LDA on r²SCAN+rVV10 geometries run on substrate-free TiO2 film (tetragonal rutile, P42/mnm) with (110) orientation and 6 layers of cations, 2×1 cell, bare, doped with 1 N for O and 1 F for O per 38 Å² cell, dopants in the outermost cation layer (remark: not checked against measurements) finished: E_sol, N from HF and NH3, H2O given off = 1.007 eV per N, vacuum-level offset of the doped film minus that of the undoped film (dopant-side face relative to the opposite face) = -0.25 eV
r²SCAN+rVV10 run on freestanding (101)-oriented tetragonal ZrO2 (P42/nmc) thin film with a thickness of 6 cation layers, indexed on a 3.6 × 3.6 × 5.2 Å cell, bare, doped with 1 N for O and 1 F for O per 45 Å² cell, dopants in the outermost cation layer (remark: not checked against measurements) finished: E_sol, N from HF and NH3, H2O given off = 0.987 eV per N, vacuum-level offset of the doped film minus that of the undoped film (dopant-side face relative to the opposite face) = -0.25 eV
r²SCAN on r²SCAN+rVV10 geometries run on unsupported slab model of β-Ga2O3(100) built from 6 cation layers of the C2/m crystal, indexed on a 12.2 × 3.0 × 5.8 Å cell, 2×1 cell, bare, doped with 2 N for O and 1 O vacancy per 35 Å² cell, dopants in the second cation layer (remark: not checked against measurements) finished: reaction energy for N doping by NH3 with H2O given off = 2.655 eV per N, vacuum-level offset of the doped film minus that of the undoped film (dopant-side face relative to the opposite face) = -1.20 eV
r²SCAN+rVV10 run on freestanding (101)-oriented tetragonal HfO2 (P42/nmc) thin film with a thickness of 6 cation layers, indexed on a 3.6 × 3.6 × 5.2 Å cell, with 2 H2O taken up on each face, doped with 2 N for O and 1 O vacancy per 45 Å² cell, dopants in the outermost cation layer at the face with the lower vacuum level before doping (remark: not checked against measurements; the doped film is only metastable) finished: reaction energy for N doping by NH3 with H2O given off = 1.557 eV per N
one-shot HSE06 on r²SCAN+rVV10 orbitals and geometries run on isolated slab with 6 metal-atom layers built from bulk ferroelectric Pca21 Hf0.5Zr0.5O2 in the (100) orientation, polar axis c, Hf and Zr in alternate planes, 1×2 cell, bare, doped with 1 N for O and 1 F for O per 51 Å² cell, dopants in the middle layers (remark: not checked against measurements; the doped film is only metastable) finished: E_sol, N from HF and NH3, H2O given off = 1.858 eV per N